DFT results

| crystal | system | method | remark | fraction of the band's vibrational character from the assigned motion [%] |
|---|---|---|---|---|
| amorphous SiO2 with 4.1 OH per nm² | band of the Hf-N stretch of N bonded to two C and Hf (mixed with the skeletal bend at N bonded to two C and Hf; one mode per cell) at the reacting site after the step O-H* + O-Hf(C5H5)(NMe2)2* → (O)2Hf(C5H5)(NMe2)* + HNMe2 (earlier: HfCp(NMe2)3 binds at O-H and loses NMe2 as HNMe2), 1.5 nm² cell | r2SCAN+rVV10 | one small patch, and a learned potential made the glass; the product may have lower forms; less sure, as it couples to atoms that were held | 46 |